{"compound": "Mg4Te3S", "space_group": "Pmm2", "method": "r²SCAN", "volume per atom [Å³/atom]": 31}